First-principles data

Q: What does TM give for Rh₈Co [I4/mmm] (at a pressure of 8 GPa)?
A: The N(E) within ~0.2 eV of E_F is 1.348 states/eV per atom, the near-E_F spin polarization is 11.16 % and the highest spin magnetic moment among all atomic sites is 1.383 μ_B.